Compound, Symmetry, Case, Method, Result, expt.
monoclinic Ag3Al2GaSe6, "C2, No. 5", -, DFT-PBEsol, B_0 61 GPa, -
V2O5, P-1, +1% uniaxial strain along [100], rVV10, b lattice parameter 6.610 Å; c 6.716 Å; ρ 3.250 g/cm^3; mean distance to the closest neighbouring atom 1.685 Å; d_max from O to its first coordination shell 2.023 Å; mean strain normal to the load axis -0.140 %, "unstrained V2O5 (rhombic, Pmmn): density 3.357 g/cm³ (291 K)"